DFT results

W2Os3Ir3 (space group P21/m), (001) surface, slab: large / BEEF-vdW, on RPBE's structures / BEEF-vdW nitrogen adsorption energy E_ads: -1.08 eV / BEEF-vdW oxygen adsorption energy E_ads: -0.34 eV / E_ads(N) − E_ads(O) (BEEF-vdW): -0.74 eV
hexagonal Sc4As3Se (space group #187), (10-10)-oriented surface / BEEF-vdW, on RPBE's structures / BEEF-vdW nitrogen adsorption energy E_ads: 0.18 eV
Fe2MnSi (space group Fm-3m), (110) surface, slab: large / BEEF-vdW, on RPBE's structures / BEEF-vdW nitrogen adsorption energy E_ads: -0.50 eV / BEEF-vdW oxygen adsorption energy E_ads: -1.16 eV / E_ads(N) − E_ads(O) (BEEF-vdW): 0.66 eV